Simulation summary

* cyclo[CH$_{2}$CH$_{2}$CH$_{2}$CH$_{2}$CHCH]* on Mo(110): rev-vdW-DF2 (remark: this method missed its lab check on binding energies) harmonic free energy of adsorption at 10 Pa and 200 °C -0.49 eV, harmonic free energy of adsorption at 10 Pa and 300 °C -0.21 eV, harmonic free energy of adsorption at 10 Pa and 400 °C 0.06 eV
* RuF4 on Ru(0001): RPBE//rev-vdW-DF2 (remark: the same calculation in rev-vdW-DF2 missed its lab check on binding energies; some starts fell apart, so it may be short-lived) harmonic free energy of adsorption at 10 Pa and 200 °C -0.99 eV, harmonic free energy of adsorption at 10 Pa and 300 °C -0.70 eV, harmonic free energy of adsorption at 10 Pa and 400 °C -0.42 eV